At the HSE level, CdB2O4 (space group Cccm) shows a computed direct gap Eg,dir of 4.831 eV, an isotropic shear modulus μ (Hill approximation) of 54.58 GPa, a Young's modulus (Voigt–Reuss–Hill average) of 143.6 GPa, a νH of 0.316, a longitudinal wave velocity of the polycrystalline aggregate of 6.379 km/s and a transverse elastic wave velocity in the polycrystal of 3.310 km/s.
At the rMGGAC level, ordered Mg0.25Hg0.75S0.25Se0.5Te0.25 (space group Cm, No. 8) ((100) biaxial strain, ε = +1.2%) shows a computed direct gap Eg,dir of 1.055 eV.
According to HSE, AgBiS4Sn (space group Imma, No. 74) has a computed direct gap Eg,dir of 1.365 eV.
At the HSE06+D3(BJ) level, Bi3ScSe4Te2 (space group Cm, No. 8) shows a computed direct gap Eg,dir of 1.244 eV.